Ba2Pd6GaSn [C2/m]
functional: r2SCAN
main component Vzz of the EFG tensor at Ba: 2.69 ×10²¹ V/m²
asymmetry parameter η of the Ba EFG tensor: 0.21
Ba quadrupolar coupling magnitude: 15.3 MHz
max. NQR freq. (Ba): 7.72 MHz
main component Vzz of the EFG tensor at Ga: -12.9 ×10²¹ V/m²
asymmetry parameter η of the Ga EFG tensor: 0.08

FeMo2Te4 [P1]
functional: r2SCAN+rVV10
stiffness coefficient c44: 7.9 GPa
stiffness coefficient c55: 10.2 GPa
stiffness coefficient c66: 12.5 GPa
stiffness coefficient c14: 2.5 GPa
stiffness coefficient c15: -2.6 GPa
stiffness coefficient c16: 3.0 GPa